First-principles data

Compound	Symmetry	Method	Remark	Result
Ga(010) on Ta2O5(100) (B-type pentoxide structure)	-	r2SCAN+rVV10 with HSE06 band edges	-	n-type SBH 0.542 eV
Ir$_{2}$Si(100) [Pnma] with a Sn(110) [I4$_{1}$/amd] overlayer, fit 2	-	r2SCAN+rVV10	-	work of separation per unit area 3.08 J m⁻²; shortest film–substrate distance 2.61 Å; contact potential across the interface -0.376 eV
I41/a BaMoO4(001) on P-43m Cu3VS4(100), fit 2	-	r2SCAN+rVV10	-	shortest film–substrate distance 2.00 Å
SrFI/InSe heterobilayer	-	r2SCAN+rVV10 with HSE06 band edges	this method failed a lab check: barrier for holes	VBO (InSe relative to SrFI) 0.756 eV
BaMg$_{5}$Zn$_{2}$	#71	r2SCAN	-	mean atomic volume 24.9 Å³ per atom
SrSe(100) [Fm-3m] with an As$_{2}$Te$_{3}$(201) [C2/m] overlayer	-	r2SCAN+rVV10	-	work of separation per unit area 0.278 J m⁻²; shortest film–substrate distance 3.41 Å; interfacial dipole 0.323 eV
Cu(110) [Fm-3m] with a PrHg(110) [Pm-3m] overlayer, fit 4	-	r2SCAN+rVV10	-	work of separation per unit area 2.44 J m⁻²; shortest film–substrate distance 2.59 Å; contact potential across the interface -1.11 eV
V$_{2}$AlC(0001) [P6$_{3}$/mmc]/BaMg$_{2}$Sb$_{2}$(0001) [P-3m1], fit 2	-	r2SCAN+rVV10 with HSE06 band edges	this method failed a lab check: a barrier's change between two metals on one substrate	n-type SBH 0.0802 eV; p-type SBH 1.09 eV
BN(0001) [P6$_{3}$/mmc] grown on K$_{2}$PdCl$_{6}$(111) [Fm-3m]	-	r2SCAN+rVV10 with HSE06 band edges	-	VBO (BN relative to K$_{2}$PdCl$_{6}$) 0.461 eV; CBO (BN relative to K$_{2}$PdCl$_{6}$) 3.84 eV
Al0.125Ga0.875As0.625P0.375/GaAs0.875P0.125 on GaAs(001)	-	HSE06 with spin–orbit coupling	-	CBO (GaAs$_{0.875}$P$_{0.125}$ relative to Al$_{0.125}$Ga$_{0.875}$As$_{0.625}$P$_{0.375}$) -0.188 eV; VBO (Al$_{0.125}$Ga$_{0.875}$As$_{0.625}$P$_{0.375}$ relative to GaAs$_{0.875}$P$_{0.125}$) -0.146 eV; calculated bandgap of Al$_{0.125}$Ga$_{0.875}$As$_{0.625}$P$_{0.375}$ 1.73 eV; calculated bandgap of GaAs$_{0.875}$P$_{0.125}$ 1.40 eV
AlSi on an Al$_{2}$O$_{3}$ substrate	-	r2SCAN with HSE06 band edges	a learned potential made the glass; doubtful	p-type SBH 4.52 eV
Nb$_{3}$Si on a HfO$_{2}$ substrate	-	r2SCAN	a learned potential made the glass; this method failed a lab check: effective work function on HfO₂	effective metal work function 3.78 eV
Au$_{3}$Ag on a HfO$_{2}$ substrate	-	r2SCAN	a learned potential made the glass	work function Φ of the detached electrode 4.50 eV; unrelaxed work of adhesion 0.618 J m⁻²
TaON(100) [P2$_{1}$/c] with a La$_{2}$Si$_{2}$O$_{7}$(011) [P2$_{1}$/c] overlayer	-	r2SCAN+rVV10	-	work of separation per unit area 1.08 J m⁻²; shortest film–substrate distance 2.06 Å; interfacial dipole -2.38 eV
ZnP$_{2}$(001) [P4$_{3}$2$_{1}$2] with a Mo(100) [Im-3m] overlayer	-	r2SCAN+rVV10	-	shortest film–substrate distance 2.36 Å; interfacial dipole -0.476 eV
PaAs(100) [Fm-3m]/Ga$_{2}$AsP(001) [P-4m2] [zincblende (100)]	-	r2SCAN+rVV10 with HSE06 band edges	this method failed a lab check: a barrier's change between two metals on one substrate	n-type SBH 1.08 eV; p-type SBH 0.675 eV
MoTe$_{2}$(0001) [P6$_{3}$/mmc] grown on Ba$_{4}$Sb$_{2}$O(001) [I4/mmm]	-	r2SCAN+rVV10 with HSE06 band edges	-	VBO (MoTe$_{2}$ relative to Ba$_{4}$Sb$_{2}$O) -0.832 eV; CBO (MoTe$_{2}$ relative to Ba$_{4}$Sb$_{2}$O) -0.580 eV
PtF$_{4}$(100) [Fdd2] with a TaN(10-10) [P-6m2] overlayer	-	r2SCAN+rVV10	this method failed a lab check: work of separation	work of separation per unit area 1.22 J m⁻²
Cmcm NiB(010) on P-3m1 Ba5Nb4O15(0001)	-	r2SCAN+rVV10	this method failed a lab check: work of separation	work of separation per unit area 0.490 J m⁻²
Si(100) [Fd-3m] with a PtS(110) [P4$_{2}$/mmc] overlayer, fit 2	-	r2SCAN+rVV10	-	work of separation per unit area 2.15 J m⁻²; shortest film–substrate distance 2.21 Å; interfacial dipole 0.395 eV
Ibam SiS2(010) on Pna21 BiInO3(100)	-	r2SCAN+rVV10 with HSE06 band edges	-	VBO (SiS$_{2}$ relative to BiInO$_{3}$) -0.305 eV; CBO (SiS$_{2}$ relative to BiInO$_{3}$) -0.267 eV
GeO$_{2}$(110) [P4$_{2}$/mnm] with a CsCl(110) [Pm-3m] overlayer	-	r2SCAN+rVV10	-	work of separation per unit area 0.470 J m⁻²; shortest film–substrate distance 2.31 Å; interfacial dipole -2.27 eV
Fm-3m BaSe(100) on I4/mmm Sr4P2O(001)	-	r2SCAN+rVV10 with HSE06 band edges	-	VBO (BaSe relative to Sr$_{4}$P$_{2}$O) -0.785 eV; CBO (BaSe relative to Sr$_{4}$P$_{2}$O) -0.0233 eV
K$_{2}$PdCl$_{6}$(100) [Fm-3m] with a PbS(100) [Fm-3m] overlayer	-	r2SCAN+rVV10	-	work of separation per unit area 0.213 J m⁻²; shortest film–substrate distance 3.29 Å; interfacial dipole -0.0425 eV